PBEsol+DMFT predicts that Hf3Zr3CoIn2 in P-62m has a largest lasting magnetic moment of any d shell in the paramagnetic regime of 0.089 μ_B, a largest equal-time local magnetic moment of any d shell of 1.452 μ_B and a quasiparticle mass renormalisation of 1.024. DFT (LDA) gives an indium substitutional on cadmium (InCd) (site 3 of 3) in Cd3HgZn4S8 (cadmium mercury zinc sulfide) in Pm, #6 (1 in 6) (remark: doubtful: it includes the strain energy of another functional's geometry) a ΔE_sub of 0.72 eV. r2SCAN+SOC gives neutral zirconium on the osmium site (ZrOs) in ZrOsAs (zirconium osmium arsenide) in P31m, #157 (27-atom cell, from the pure elements) (remark: doubtful: it includes the strain energy of another functional's geometry) an E_form of 0.04 eV. DFT-PBEsol predicts that an indium substitutional on gold (InAu) in Cu-Au-Sn compound CuAuSn in I4/mmm, #139 (1 in 10) has a mean density of states in a window of roughly ±0.4 eV centred on EF of 0.310 states/eV per atom. PBE0+SOC gives neutral gallium on the indium site (GaIn) in InGa3P4 (indium gallium phosphide) in P-4m2, #115 (32-atom cell) a calculated largest gap near EF of 2.786 eV and a calculated HOMO-LUMO gap of 2.786 eV. DFT-PBEsol predicts that a (11-20) film of Hf4Sb2AsP (about 8 Å thick, with B for the outermost P) has an average nearest-neighbour interatomic distance of 2.549 angstrom, a separation of the outermost nuclei along the surface normal of 6.334 angstrom and a shortest interatomic distance between a substituted site and the remainder of the film of 2.284 angstrom. MS1 predicts that neutral niobium on the palladium site (NbPd) (site 2 of 5) in Nb-Pd-Au compound NbPd14Au in P4/mmm, #123 (32-atom cell) has a mean density of states in a window of roughly ±0.4 eV centred on EF of 0.932 states/eV per atom. GAM gives the Au-Ag-In compound AuAg2In in P4/mmm, #123 a mean density of states in a window of roughly ±0.4 eV centred on EF of 0.308 states/eV per atom. DFT-HSE06 gives Ba3Sr2CaO6 (barium strontium calcium oxide) in C2, #5 a ΔEf of -2.69 eV per atom. DFT-r2SCAN predicts that an aluminum substitutional on tantalum (AlTa) in 2Ha-TaSe2 (1 in 8) (remark: doubtful: the cells may differ in a second way, such as a distortion that only some of them made, so their differences needn't come from the stated change) has a mean density of states in a window of roughly ±0.4 eV centred on EF of 0.468 states/eV per atom. DFT-PBEsol predicts that a neutral calcium vacancy (VCa) in CaPdAs2 (calcium palladium arsenide) in P2_1/m, #11 (32-atom cell) has a mean density of states in a window of roughly ±0.4 eV centred on EF of 0.384 states/eV per atom. DFT-r2SCAN gives HfMoN in P4/nmm a calculated band gap Eg of 0.00 eV. optB86b-vdW predicts that the Sc-Hf-Rh-Co compound ScHfRhCo in F-43m, #216 has a magnetic moment of 0.14 μB per atom. DFT (LDA) gives In5Se6 (indium selenide) in C2/m, #12 a mean density of states in a window of roughly ±0.4 eV centred on EF of 0.247 states/eV per atom. PET-OMat-S (machine-learned potential) gives the V-Ni-Zn compound VNi2Zn in P4/mmm, #123 a ΔEf of -0.23 eV per atom. OFR2 gives the Sc-Ru-Al compound Sc3Ru2Al in P4/mmm, #123 a mean density of states in a window of roughly ±0.2 eV centred on EF of 0.494 states/eV per atom. Experiment gives AgGaS2 (I-42d) a formation enthalpy of -302.8 kJ/mol (298 K, EMF). DFT-r2SCAN gives AgGaS2 (silver gallium sulfide) in Pmn2_1, #31 a ΔEf of -0.53 eV per atom. DFT-HSE06 gives a neutral niobium vacancy (VNb) in Hf2Nb2CN3 in P4/mmm, #123 (32-atom cell) a mean density of states in a window of roughly ±0.4 eV centred on EF of 0.277 states/eV per atom. PBEsol+DMFT gives neutral interstitial rhodium (Rh(i)) in BaIrRhO6 (barium iridium rhodium oxide) in P312, #149 (27-atom cell) a largest lasting magnetic moment of any d shell in the paramagnetic regime of 0.079 μ_B and a largest equal-time local magnetic moment of any d shell of 1.206 μ_B. MACE-MPA-0 (machine-learned potential) gives a magnesium substitutional on vanadium (Mg(V)) in V2CS in P6_3/mmc, #194 (1 in 16) a ΔE_sub of 1.53 eV. PBEsol+U predicts that a selenium substitutional on oxygen (SeO) (4-fold site) in A-Gd2O3 (1 in 18) has a total spin moment per cell of 84 μ_B and a maximum site-projected spin moment of 6.853 μ_B. DFT-HSE06 gives the (100) face of Ti2RuCoSi2 (titanium ruthenium cobalt silicide) in Pmn2_1, #31 (7.6 Å film) a mean density of states in a window of roughly ±0.2 eV centred on EF of 0.449 states/eV per atom. DFT-HSE06 gives neutral interstitial germanium (Ge(i)) in Ca2PdCu4Ge3 (calcium palladium copper germanide) in P-4m2, #115 (30-atom cell) a mean density of states in a window of roughly ±0.4 eV centred on EF of 0.302 states/eV per atom. SevenNet-0 (machine-learned potential) gives TiCuAgF8 in P3m1 a highest Γ-point phonon frequency of the simulation cell of 617.0 1/cm. DFT-r2SCAN gives a gallium substitutional on gold (GaAu) (4-fold site) in Ni3Au3Te8 (nickel gold telluride) in R-3m, #166 (1 in 6) a unit cell dimension a of 7.847 angstrom, a length of lattice vector c of 19.84 angstrom, a mean dopant-site bond length (CN = 4) of 2.684 angstrom and a change in average atomic volume of 0.480 %. rVV10 gives a two-dimensional crystal of TaGaOCl4 in C2, #5 (3 layers) a valence band maximum below the vacuum level of 7.25 eV. HISS predicts that the (010) face of MgSiPAs in Cc, #9 (16.5 Å film) has an electron affinity of 4.11 eV. HISS gives the (10-10) face of Hf-Pd-Ni-Al compound HfPdNiAl in P-3m1, #164 (10.8 Å film) a mean density of states in a window of roughly ±0.2 eV centred on EF of 0.382 states/eV per atom. DFT-r2SCAN gives the La-Pt-Cu-Ga compound LaPt4CuGa2 in C2/m, #12 a mean density of states in a window of roughly ±0.4 eV centred on EF of 0.398 states/eV per atom. WC gives the (110) surface of Mo4Rh5Zn in P4/mmm (5.8 Å film) (remark: doubtful: it includes the strain energy of another functional's geometry) an E_surf of 3.15 J m⁻². Measurements on BiMnO3 (monoclinic perovskite, C2) find an ordered moment of 3.2 μB (for Mn, 20 K, neutron powder diffraction). DFT-r2SCAN predicts that BiMnO3 (bismuth manganese oxide) in Pnma, #62 has a mean density of states in a window of roughly ±0.4 eV centred on EF of 0.136 states/eV per atom, an electron spin polarization in an energy window around EF of 100 % and a maximum site-projected spin moment of 3.594 μ_B. DFT-PBEsol predicts that the Pt-Pd-Ni compound Pt4Pd3Ni in C2/m, #12 has a mean density of states in a window of roughly ±0.4 eV centred on EF of 1.533 states/eV per atom, an electron spin polarization in an energy window around EF of -15.93 % and a maximum site-projected spin moment of 0.739 μ_B.